First-principles data

molybdic oxide (MoO₃), freestanding sheet | PBE | ionization potential 8.48 eV
vanadium(III) oxybromide (VOBr), freestanding sheet, cell parameters taken from TiOBr | HSE06 (remark: doubtful: this k-mesh is coarse for a metal) | ionization potential 6.99 eV